Simulation summary

In5N2P2Sb in I-4m2, (100) surface, 5.9 Å film by HISS (remark: doubtful: it includes the strain energy of another functional's geometry) → surface energy 0.69 J m⁻²